Calculated properties

At the r2SCAN meta-GGA level, a neutral N interstitial in WRh3 (C2/m) (32-atom cell) shows an average DOS within approximately ±0.4 eV of the Fermi level of 0.725 states/eV per atom.

At the r2SCAN meta-GGA level, the (11-20) surface plane of trigonal MgAs<sub>2</sub>O<sub>6</sub> (P-31m, No. 162) (7.2 Å film) shows an E<sub>vac</sub> − E<sub>CBM</sub> of 5.5 eV.